Simulation summary

## In(TeO3)F (space group P21/c)
HSE06 results
high-frequency relative permittivity: 3.59
refractive index n: 1.89
refractive index anisotropy (Δn): 0.195
normal-incidence reflectivity from ε_∞: 0.095
electronic polarizability volume: 9.48 Å³ per formula unit